DFT results

According to r2SCAN, NaGaBi [C2/m] has a calculated band gap of 0.00 eV. At the r²SCAN+rVV10 level, Co4Al3Si [R3] (strained +1.8% in shear between [1-100] and [0001]) shows a calculated band gap of 0.00 eV. At the r2SCAN level, MnAg2Sn [Fm-3m] (at the lattice parameters of MnPd2Sn) shows a density of states within about 0.2 eV of the Fermi level of 0.244 states/eV per atom, a mean Fermi velocity of 9.252 10⁵ m/s, a spin polarisation near the Fermi level of -26.07 %, an elastic constant C11 of 148.2 GPa, an elastic constant C12 of 165.3 GPa and an elastic constant C44 of 79.19 GPa. According to r2SCAN, Cd7Al3 [C2/m] (remark: doubtful: the k-mesh, or the interpolation on it, may be too coarse) has a density of states within about 0.2 eV of the Fermi level of 0.318 states/eV per atom.